DFT results

crystal & method & result \\
\hline
hexagonal V$_{2}$AlC(0001)/rhombohedral InF$_{3}$(0001) interface & r2SCAN+rVV10 & minimum distance across the interface d$_{min}$ 1.90 Å; interface dipole 0.01 eV \\
orthorhombic YBO$_{3}$(100)/skutterudite CoSb$_{3}$(110) interface & r2SCAN+rVV10 & minimum distance across the interface d$_{min}$ 1.96 Å \\
rock-salt ThP(100)/PbFCl-type BaHBr(001) interface & r2SCAN+rVV10 & minimum distance across the interface d$_{min}$ 3.41 Å; interface dipole -0.04 eV \\
cubic VH$_{2}$(110)/tetragonal Sr$_{2}$ZnN$_{2}$(001) interface & r2SCAN+rVV10 & minimum distance across the interface d$_{min}$ 1.86 Å; interface dipole 3.05 eV \\
I4/mcm TiSb2(110) on I-42d CuAlTe2(001) & r2SCAN+rVV10 & minimum distance across the interface d$_{min}$ 2.60 Å; interface dipole -0.24 eV \\
P63/mmc Zr2N2S(0001) on Cmm2 V2MoO8(010) & r2SCAN+rVV10 & minimum distance across the interface d$_{min}$ 1.96 Å; interface dipole -1.13 eV \\
foordite SnNb$_{2}$O$_{6}$(100)/cubic C(110) interface & r2SCAN+rVV10 & minimum distance across the interface d$_{min}$ 2.23 Å \\
bcc Mo(110)/trigonal HfS$_{2}$(0001) interface & r2SCAN+rVV10 & minimum distance across the interface d$_{min}$ 2.39 Å; interface dipole -0.50 eV \\